crystal & symmetry & theory & remark & formation energy [eV/atom] \\
\hline
tungsten hafnium molybdenum sulfide WHfMo₂S₈ & P6̄m2, no. 187 & vdW-DF-cx & - & -1.15 \\
LaPdGaAl$_2$ & Imm2 & HSE06 hybrid DFT & doubtful: it includes the strain energy of another functional's geometry & -0.83 \\